{"compound": "diamond cubic Si", "space_group": "Fd-3m", "system": "interstitial W, net spin 1 μB at charge +1 and 0 μB at charge 0", "method": "HSE06", "generalised configuration coordinate offset ΔQ between the +1 and 0 charge states [amu^½ Å]": 1.10, "largest shift in atomic position between the relaxed +1 and 0 charge states [angstrom]": 0.07}
{"compound": "carborundum", "space_group": "No. 186", "system": "Pb occupying the Si lattice site at a (4,4)-type quadruple Shockley fault lying in the (0001) plane, 4H crystal, Zhdanov numbers ordered toward the Si face, Q = 0, vs. the same defect on a hexagonal bulk site", "method": "HSE06 on r2SCAN geometries (VASP)", "remark": "not checked against measurements", "relative defect energy ΔE at a hexagonal (h) site 0.9 Å from the fault mid-plane towards the anion-polar face [eV]": -0.005, "segregation energy in a cubic-stacked layer 1.6 Å from the fault centre towards the cation face [eV]": 0.083}
{"compound": "SiOCH, modeled as methylated amorphous SiO2 with 2.8 Si-CH3 and 1.4 OH per nm²", "system": "reaction MoOF4 → MoOF3* + F* (opening one of the surface's Si-O bonds), supercell area 1.45 nm², p_gas = 10 Pa", "method": "transition-state theory on HSE06-D3(BJ)//r2SCAN+rVV10", "remark": "r2SCAN+rVV10 missed its lab check on sticking probabilities; a higher saddle may lie on the way; one patch of a glass that a learned potential made; the product can fall back, so it assumes a further step that takes 1 s; the slab may have a lower form; with estimated vibrations", "log10 of the site-normalised net rate (s⁻¹) at 150 °C, parallel reactions not considered": -12.8, "log10 of the site-normalised net rate (s⁻¹) at 250 °C, parallel reactions not considered": -13.0, "log10 of the site-normalised net rate (s⁻¹) at 350 °C, parallel reactions not considered": -13.1, "log10 of the site-normalised net rate (s⁻¹) at 450 °C, parallel reactions not considered": -13.2}
{"compound": "MoO2Cl2* dissociation to MoO2Cl* + Cl* on CH3/Mo(110) with 7.1 CH3 species/nm²", "system": "surface cell area 1.12 nm²", "method": "harmonic transition-state theory on RPBE//rev-vdW-DF2", "remark": "the layer rearranges into a higher form than its reference, and a lower one may exist; may be too fast, as any rise to the separated fragments isn't counted", "log10 of the rate constant of the forward reaction in s⁻¹ at 200 °C": 11.6, "log10 of the rate constant of the forward reaction in s⁻¹ at 300 °C": 11.8, "log10 of the rate constant of the forward reaction in s⁻¹ at 400 °C": 11.9, "log10 of the reactive sticking coefficient at 300 °C, neglecting site blocking by the layer": -6.5}
{"compound": "MnP-type NiSi with W substituted on Ni sites at the (110) twin boundary", "system": "Ni-site substitution at the site of greatest compression, GB area per solute 0.68 nm²", "method": "r²SCAN", "remark": "not checked against measurements", "E_seg relative to a substitutional site in bulk NiSi (negative if bound) [eV]": -0.12}
{"compound": "Al2O3 on GaN(0001)", "system": "O atom (bonded to 3 Al at 1.68 to 1.98 Å; 2.6 Å from the defect's centre; 2.9 Å into the amorphous Al2O3 from the interface at the Ga face (0001) of GaN) at an O vacancy (charge +2; 4.8 Å into the amorphous Al2O3 from the interface at the Ga face (0001) of GaN) in a stack", "method": "PBEsol ΔSCF on HSE06 geometries", "remark": "atoms' shifts narrowly missed their lab check; one small model of the interface; the glass has partly ordered; includes a wider rearrangement of the stack", "screening part of the defect-induced O 1s core-level shift (same atom, with vs. without the defect) [eV]": -0.08}
{"compound": "EtCOOH adsorbed on Ru(0001), with a full layer of H in fcc hollows", "system": "non-dissociative adsorption, θ = 0.99 nm⁻²", "method": "r2SCAN+rVV10", "nearest nonbonded approach of adsorbate O to surface Ru [angstrom]": 3.40}
{"compound": "cubic titanium monocarbide", "method": "GGA-PBEsol", "remark": "not checked against measurements", "combined area of the spin-up and spin-down Fermi surfaces [Å⁻²]": 13.1, "vF (Fermi-surface average) [×10⁵ m/s]": 6.21, "DOS at EF [states/(eV atom)]": 0.144}
{"compound": "ZB indium(III) arsenide", "system": "In vacancy, q = -3, defect density 1×10²⁰ cm⁻³, without phonon-carrier scattering", "method": "HSE06 (partly with r2SCAN force constants) + T-matrix and Boltzmann transport", "remark": "the same calculation in r2SCAN missed its lab check on dopants that give free carriers; the defect's scattering is probably a little low; from a small supercell, whose images affect the defect strongly; a lower structure may have been missed; this charge state may not be the stable one", "lattice thermal conductivity κL at 300 K for a boundary mean free path of 20 nm [W/(m K)]": 2.16, "lattice thermal conductivity κL at 300 K for a boundary mean free path of 100 nm [W/(m K)]": 3.50, "lattice thermal conductivity κL at 300 K for a boundary mean free path of 1000 nm [W/(m K)]": 5.70}
{"compound": "an O vacancy near the interface of amorphous HfO2 on amorphous InGaZnO4", "system": "2.0 Å into the amorphous InGaZnO4 from interface 2, total charge +2, reaction: H in the O vacancy + H on a nearby anion → the vacancy + H2", "method": "HISS + transition-state theory with a kT/h prefactor", "remark": "one path at one site in one model; an end point may not be fully relaxed; may include a change elsewhere in the stack; a higher saddle may be missing; not checked against measurements", "zero-point-corrected log10 of the reverse reaction rate in s⁻¹ at 125 °C": 1.6, "zero-point-corrected log10 of the reverse reaction rate in s⁻¹ at 400 °C": 6.4}
{"compound": "single Li adatom on free-standing pristine monolayer h-BN under 6% biaxial tensile strain", "method": "HSE06+rVV10 on r2SCAN+rVV10 geometries", "remark": "not checked against measurements", "activation energy for penetration of the sheet from the site where it lands [eV]": 3.96}
{"compound": "gaseous CuCp(PMe3)", "method": "PBE0-D3(BJ)", "central-atom-to-ligand Cu-C distance [angstrom]": 2.195, "central-atom-to-ligand Cu-P distance [angstrom]": 2.111, "intrinsic atomic orbital partial charge on the central copper [e]": 0.69, "Q_Bader of the central Cu [e]": 0.34}
{"compound": "gaseous Mo(NtBu)H2⁻", "system": "quartet, anion of: (tert-butylimido)dihydridomolybdenum", "method": "r2SCAN-D4//ωB97X-D3(BJ)", "electronic energy of the doublet relative to the quartet [eV]": 0.31}
{"compound": "Rh5Si3 (rhodium silicide)", "space_group": "No. 55", "method": "rev-vdW-DF2", "enthalpy of formation at 298 K (harmonic approximation) [eV atom⁻¹]": -0.719}
{"compound": "germanium", "space_group": "No. 227", "system": "V substituting for Ge at an intrinsic stacking fault (ISF) on (111), net charge +1 e", "method": "r2SCAN (VASP)", "remark": "the charge may not stay on the guest", "μ(V) at the nearest site to the fault plane [μ_B]": 2.12, "μ(V) far from the fault [μ_B]": 2.11}
{"compound": "zincblende aluminium arsenide", "space_group": "No. 216", "system": "Zr at the Al position", "method": "r2SCAN with HSE06 band edges + a polaron self-interaction correction", "remark": "less sure for a partly filled d or f shell; this method missed its lab check", "transition level ε(+/0) measured from the VBM [eV]": 1.45, "transition level ε(+/0) measured down from the CBM [eV]": 0.64}
{"compound": "solid Co(tBu-dad)2", "system": "molecular crystal structure, sp. gr. P212121, primitive cell containing 4 f.u.", "method": "rev-vdW-DF2", "remark": "this method missed its lab check on differences between like compounds; this functional's sublimation energies depend on the pseudopotentials", "E_sub (no ZPE or thermal corrections) [kJ mol⁻¹]": 127.1, "sublimation enthalpy at 298 K from the static energy with a −2RT correction [kJ mol⁻¹]": 122.2, "ΔE (crystal → unrelaxed gas-phase molecules) [kJ mol⁻¹]": 129.0, "molecular relaxation energy (gas-phase minimum minus isolated molecule at its crystal geometry) [kJ mol⁻¹]": -1.9}
{"compound": "SnO2 (P42/mnm) with Ge on 3.12% of the Sn sites (8.6×10²⁰ cm⁻³)", "system": "periodic array of neutral dopants, at the undoped r2SCAN lattice, no spin-orbit coupling", "method": "LAK on r2SCAN geometries", "remark": "not checked against measurements", "doped-to-undoped conduction band velocity ratio at the filling level for one electron per dopant, corrected for supercell band folding": 1, "spectral weight of the unfolded conduction band at the level corresponding to one electron per dopant [%]": 99, "Ge character of the conduction band at the Fermi level corresponding to one electron per dopant [%]": 2.1, "site-projected conduction-band weight (replaced atom, before doping, at the level reached with one electron per dopant) [%]": 1.8}
{"compound": "T-phase (P42/nmc) ZrO2 (001) film with 8 layers of metal ions and vacuum on both sides", "system": "reference cell for hkl: 3.6 × 3.6 × 5.2 Å, adsorbate loading per face: 2 H2O per 26 Å²", "method": "r2SCAN on r2SCAN+rVV10 geometries", "remark": "not checked against measurements", "E(parent bulk) − E(monoclinic P21/c bulk) [meV per cation]": 79.8}
{"compound": "Ca2Pd2In", "space_group": "C2/c", "system": "r2SCAN structure, axes b < c < a", "method": "r2SCAN + spin-orbit coupling + Boltzmann transport with a constant mean free path", "remark": "not checked against measurements", "[ρ(B) − ρ(0)]/ρ(0) (orbital, B ⊥ J, mean of three axes, Bλ = 100 T nm) [%]": 3.0, "[ρ(B) − ρ(0)]/ρ(0) (orbital, B ⊥ J, mean of three axes, Bλ = 1000 T nm) [%]": 56, "orbital magnetoresistance with field parallel to current (average of three axes, B times mean free path = 100 T nm) [%]": 1.7, "orbital magnetoresistance with field parallel to current (average of three axes, B times mean free path = 1000 T nm) [%]": 31}
{"compound": "amorphous In-Ga-Zn oxide (In:Ga:Zn = 2:3:1)", "system": "O vacancy (charge +1; the missing O was bonded to 2 In, 1 Ga and 1 Zn; nearest metals Zn at 1.6 Å, In at 1.9 Å, In at 2.4 Å, Ga at 2.6 Å and Ga at 3.7 Å)", "method": "LAK on r2SCAN geometries", "remark": "not checked against measurements; a learned potential made the glass; it may ionize in a larger cell; this form is never the stable one in HSE06", "second-moment width √M2 of the full In, Ga and H ESR hyperfine envelope [mT]": 580.6, "residual In, Ga and H hyperfine-induced ESR width without the dominant nucleus (SD of the full spectrum about its centre) [mT]": 14.9, "spin PR (fraction of the ~170-atom supercell)": 0.033}
{"compound": "gas-phase ion-pair formation e⁻ + n-C5H12 → CH3CHCH2CH2CH3⁺ + H⁻ + e⁻", "system": "parent molecule: pentane", "method": "ωB97M-V//ωB97X-D3(BJ)", "remark": "not checked against measurements", "thermochemical threshold at 0 K [eV]": 10.36}
{"compound": "amorphous In-Ga-Zn-O (In:Ga:Zn = 1:1:4)", "system": "O atom (neighbours Zn at 1.84 Å (which has 3 O), Zn at 1.94 Å (4 O), Zn at 1.95 Å (4 O); 2.95 Å from the defect) at an O vacancy (charge +1; the missing O was bonded to 1 Ga and 3 Zn; nearest metals Ga at 1.7 Å, Zn at 1.7 Å, Zn at 2.2 Å, Zn at 2.6 Å and Zn at 2.9 Å)", "method": "LAK on r2SCAN geometries", "remark": "not checked against measurements; a learned potential made the glass; this form is never the stable one in HSE06", "¹⁷O isotropic hfcc [MHz]": -24.2, "¹⁷O hyperfine principal value (smallest in magnitude) [MHz]": -10.8, "¹⁷O hyperfine coupling Ayy (intermediate-magnitude principal value) [MHz]": -11.0, "¹⁷O HFC tensor principal value of greatest magnitude [MHz]": -50.8}
{"compound": "pair of neutral Ar and Ru atoms in vacuum", "system": "positive sign corresponds to δ+ on Ru, lowest electronic state obtained", "method": "scalar-relativistic r2SCAN", "dipole moment at R = 0.6 Å [D]": -0.04, "dipole moment at R = 0.7 Å [D]": 1.66, "dipole moment at R = 0.8 Å [D]": 4.08, "dipole moment at R = 0.9 Å [D]": 3.39, "dipole moment at R = 1 Å [D]": 0.91, "dipole moment at R = 1.1 Å [D]": 0.62}
{"compound": "CH3N(CH2)CH3 adsorbed on Al/Sc-terminated Al3Sc(111)", "method": "RPBE//rev-vdW-DF2", "remark": "the same calculation in rev-vdW-DF2 missed its lab check", "reaction energy to form it from the gases CH4, NH3 and H2 [eV]": 3.47}
{"compound": "Pd5TlAs (palladium thallium arsenide)", "space_group": "No. 123", "system": "r²SCAN geometry", "method": "HSE06", "vF (Fermi-surface average) [×10⁵ m/s]": 8.22}
{"compound": "W substituting for Al at the Σ3 (112)[1-10] symmetric tilt grain boundary in CsCl-type NiAl", "system": "with 1.24 solute atoms per square nanometre", "method": "r²SCAN", "remark": "not checked against measurements", "segregation energy relative to the equivalent site in bulk NiAl (negative if bound), most stable site [eV]": -0.15}
{"compound": "C49 zirconium disilicide", "method": "r2SCAN + spin-orbit coupling", "remark": "not checked against measurements", "λe-ph": 0.226, "λtr (∥ a)": 0.225, "transport electron-phonon coupling constant λtr along b": 0.227, "transport electron-phonon coupling constant λtr along c": 0.221, "ωln (log-averaged phonon frequency) [meV]": 27.7}
{"compound": "gas-phase reaction Se(OEt)2 + H2O → Se(OH)(OEt) + EtOH", "method": "transition-state theory on CCSD(T)//PBE0-D3(BJ)", "remark": "not checked against measurements; the barrier from the reactants' complex may be much higher", "log10 of the pseudo-first-order rate constant in s⁻¹ at 100 Pa of co-reactant and 200 °C": -12.1, "log10 of the pseudo-first-order rate constant in s⁻¹ at 100 Pa of co-reactant and 300 °C": -9.6, "log10 of the pseudo-first-order rate constant in s⁻¹ at 100 Pa of co-reactant and 400 °C": -7.9}
{"compound": "a-InGaZnO4 at a low density of 5.24 g/cm³", "system": "O atom (neighbours Ga at 1.87 Å (which has 4 O), Ga at 1.94 Å (5 O), Zn at 1.99 Å (4 O)), undefected host, quenched structure no. 2, broadening width 1 eV, energies corrected to reproduce the experimental peak in ZnO", "method": "LAK with a full core hole on r2SCAN geometries", "remark": "such values missed their lab check; a learned potential made the glass", "O K-edge absorption onset at a cross section of 0.25 Mb [eV]": 531.83, "centroid energy of the O K-edge absorption spectrum between 528 and 548 eV [eV]": 538.86, "O K-edge XANES peak energy (peak 1 of 4) [eV]": 533.7, "absorption peak position E_peak at the O K edge (peak 2 of 4) [eV]": 536.4, "O K-edge XANES peak position (peak 3 of 4) [eV]": 541.1, "4th peak energy in O K-XANES (of 4 peaks) [eV]": 545.4}
{"compound": "titanium disilicide", "space_group": "No. 70", "system": "self-supporting film (orientation (001), thickness 2.34 nm), thickness of 11 atomic layers, lattice parameters ordered a < b < c", "method": "r²SCAN", "remark": "this method missed its lab check on elements' work functions", "work function [eV]": 3.59}
{"compound": "ligand exchange [Au(H2O)2]⁺ + NH3 → [Au(NH3)(H2O)]⁺ + H2O in water", "method": "ωB97M-V/SMD//B3LYP-D4 with 12 explicit outer waters plus a DLPNO-CCSD(T) correction found without them", "remark": "the same calculation in ωB97M-V/SMD missed its lab check; the method's mean absolute error on like measurements is 2.3 log units", "log₁₀ K_bind (25 °C)": 10.6}